r2SCAN ΔSCF on r2SCAN+rVV10 geometries predicts that a surface O atom (bonded to Mo of the adsorbate; accepting an H bond from O; 1.6 Å above the adsorbate-free surface's top heavy atom) beside reacted MoF6 (turned into F6MoO (with O from the slab, on Ga)) on GaN(0001) with 0.75 ML OH and 0.25 ML H$_2$O together capping every top Ga atom (adsorbate coverage of 0.95 per nm²) (remark: its lab check passed, but had no case like this; the slab has an unscreened polarization field; the surface is metastable, as it has a lower form; the slab's own field lowers the top's lines by roughly 0.2 eV against the substrate's; other products may be lower; less sure, as electrons probably drifted into a level that the hole pulls down) has an E$_B$(O 1s) (adsorbate-free surface E$_{vac}$ = 0, calibrated to one experimental line) of 536.97 eV.
harmonic transition-state theory on RPBE//rev-vdW-DF2 predicts that surface decomposition of CH$_2$CH* to C$_2$H$_2$* + H* on the Al termination of NiAl(100) has a decadic logarithm of the forward rate coefficient in s⁻¹ at 200 °C of 7.4, a decadic logarithm of the forward rate coefficient in s⁻¹ at 300 °C of 8.4, a decadic logarithm of the forward rate coefficient in s⁻¹ at 400 °C of 9.1 and a base-10 logarithm of the per-site reverse rate constant in s⁻¹ at 300 °C and unit coverages of 5.2.
r2SCAN+rVV10 predicts that the reaction Si-O + H2 → Si-H + H-O of one molecule with one Si-O bond in SiO$_2$ glass of ordinary density modelled by the bond-switching method (scission of a representative 1.62 Å bond, with 4 O around the attacked silicon and 2 Si subtending 127° at the leaving oxygen) (remark: the glass is a bond-switching model) has a zero-point correction ΔE$_{ZPE}$ for the intact molecule adjacent to the bond before reaction (vs. isolated molecule and pristine glass) of 0.07 eV, a ΔZPE‡ relative to the separated gas molecule and glass host of 0.14 eV and a change in zero-point energy on reaction (from the free molecule and the empty glass) of 0.25 eV.
r2SCAN on r2SCAN+rVV10 geometries predicts that a Cl atom (in CH3Cl2Si; bonded to Si; one of 2 alike) of reacted SiMeCl3 (split into CH3Cl2Si (on O) and Cl (on Hf)) on a-HfO$_2$ functionalized with OH at 6.7 groups/nm² (adsorbate coverage of 0.84 per nm²) (remark: one small patch, and a learned potential made the glass; other products may be lower) has an atoms-in-molecules (AIM) charge on Cl in the ground state of -0.77 e, a Bader atomic charge q(Cl) in the core-hole final state, hole charge counted of 0.03 e, a core-hole-induced increase in the adsorbate's Bader electron count (overestimates CT) of 0.12 and a spread of the Cl 2p3/2 initial-state shifts across like atoms (highest minus lowest) of 0.07 eV.
r²SCAN gives interstitial H next to interstitial H in zinc-blende CdTe [F-43m] (charge 0, D2d symmetry, local vibrational mode: the 3rd highest of 5, mainly a rattling of the whole H2 molecule) an isotope shift of the harmonic frequency on replacing both H atoms of the defect with D of -126.9 cm^-1 and a ν(H)/ν(D) (harmonic, H → D at both defect H atoms) of 1.407.
HSE06 on r2SCAN geometries gives an In atom (bonded to 6 O; 3.71 Å from the defect) at interstitial H (charge -1; as a hydroxyl; nearest metals In at 2.2 Å, In at 2.5 Å, Zn at 2.5 Å, In at 2.9 Å and Zn at 3.2 Å) in amorphous In-Zn-O with In:Zn = 2:1 (remark: such values missed their lab check, which had only other elements; a learned potential made the glass; it may ionize in a larger cell; metals trap two of the electrons, and in HSE06 such forms are almost never as stable as charge +1) a C_Q (e²qQ/h) of ¹¹⁵In of 72 MHz.
HSE predicts that Sb at the N position (Sb$_\text{N}$) in wurtzite AlN (spin state with total moment 3 μB for defect charge +3 and 2 μB for defect charge +2) (remark: the spin is unsure; such energies were too low in their lab check) has an E$_{em}$^vert (e⁻ capture, initial q = +3) of 4.03 eV, a vertical photoionization energy for electron emission from charge state +2 of 5.37 eV, a vertical photoluminescence energy for hole capture at charge +2 of 0.22 eV and an E$_{abs}$ for hole photoemission to the valence band from q = +3 (vertical) of 1.56 eV.
r²SCAN predicts that an O atom (bonded to 2 In and 2 Zn; to 2 In and 3 Zn without the defect; 3.85 Å from the defect) at interstitial H (charge -1; as H on metal; nearest metals In at 1.8 Å, Zn at 2.6 Å, In at 3.1 Å, Zn at 3.1 Å and Zn at 3.1 Å) in amorphous In-Zn oxide (In:Zn = 1:1) (remark: such values missed their lab check; a learned potential made the glass; usually not the lowest form at this charge) has a NQCC C_Q for ¹⁷O of 1.66 MHz and an EFG tensor asymmetry of 0.86.
r2SCAN+rVV10 gives a surface Si atom (bonded to Si and 2 Ge, and to O of the adsorbate; 4.2 Å below the adsorbate-free surface's top heavy atom) beside reacted RuO4 (split into ORu (on Ge and Si), 2 × O (on Ge and Si) and O (on Si)) on clean Si$_{0.5}$Ge$_{0.5}$(100)-p(2×2) with buckled dimers (adsorbate coverage of 0.82 per nm²) (remark: one random arrangement of the alloy; other products may be lower) a d_Si-Si of 2.34 Å, a Si-Ge bond distance of 2.42 Å and a substrate–adsorbate bond distance d(Si–O) of 1.65 Å.
RPBE on rescaled rev-vdW-DF2 geometries gives inward diffusion of Si at the Pt(111) surface (2.1 Si atoms/nm², from its most stable site on the surface to that up to 2.15 Å deep) (remark: not checked against measurements; a lower route may have been missed; the saddle leads to a state with a displaced host atom) a zero-point-exclusive overall barrier height of 0.62 eV.
ωB97M-V/C-PCM//B3LYP-D4 gives the Sc-N bond cleavage of Sc(OH)F(H$_2$O)-NHSc(OH)$_2$(H$_2$O) by aqueous H$_2$O$_2$ on a path conserving the O-O bond of H$_2$O$_2$, with Sc(OH)F(H$_2$O)-NHSc(OH)$_2$(H$_2$O) a cluster model of ScN (3 additional explicit water molecules, 1 M etchant, alternative to the lowest pathway found, incoming group binds to the metal first) (remark: this method missed its lab check; the metal has fewer neighbors than in many solids, so may react far more easily than its film; the metal may hold too few waters; ωB97M-V's barriers on metals are below measured ones; forms with a further bridge, which can be much lower, were left out) a largest free energy barrier at 25 °C measured from the reactants or any preceding minimum of 60.9 kJ/mol.
HSE06 on r2SCAN geometries gives AlP (space group F-43m) doped with 7.6×10²⁰ cm⁻³ Be occupying 3.12% of the Al sublattice (neutral dopants in a periodic supercell, undoped r2SCAN lattice parameters, without SOC) (remark: not checked against measurements) a depth of the Fermi level below the VBM of 0.136 eV and a depth of E$_F$ below the CB edge of 2.381 eV.
r2SCAN+rVV10//rev-vdW-DF2 gives Co(CO)$_3$(NO)* → Co(CO)$_2$(NO)* + CO* on Si-terminated CoSi$_2$(111) with 2.7 N(CH$_3$)$_2$ nm⁻² preadsorbed (surface cell area 1.12 nm²) (remark: the same calculation in rev-vdW-DF2 missed its lab check on clean surfaces' barriers; DFT didn't follow the whole path) an E$_a$ from the adsorbed reactant of 0.35 eV.
ωB97X-D3(BJ) gives the transition state for gas-phase oxidative addition of CH$_3$OH to Rh(CH$_2$CHCH$_2$)(CO) to give RhH(CH$_2$CHCH$_2$)(CH$_3$O)(CO) (S = 0 pathway) an abs(ν$_{imag}$) of 961 cm^-1 and a Hirshfeld charge of the first reactant fragment of 0.23 e.
r2SCAN+rVV10 predicts that SiH3(NMe2) adsorbed on hydroxylated tetragonal SrTiO3(001), SrO-ended, with 3.3 OH that bridge two Sr and 3.3 lattice OH per nm² (intact molecule, surface coverage 0.83 nm^-2) (remark: not checked against measurements; the real surface's reconstruction is left out; the surface is metastable, as it has a lower form; a bond of the surface opens) has an adsorption energy, negative when adsorption is favourable of -1.65 eV.
LAK on r2SCAN geometries gives an O atom (bonded to 3 In; 2.85 Å from the defect) at an O vacancy holding one H (charge -1; as H on metal; the missing O was bonded to 4 In; nearest metals In at 1.6 Å, In at 2.0 Å, In at 2.3 Å, In at 2.7 Å and In at 3.8 Å) in amorphous 4:1:1 indium-gallium-zinc oxide (remark: such values missed their lab check; a learned potential made the glass; it may ionize in a larger cell; metals trap two of the electrons, and in HSE06 such forms are almost never as stable as charge +1) a NQCC C_Q for ¹⁷O of 4.15 MHz.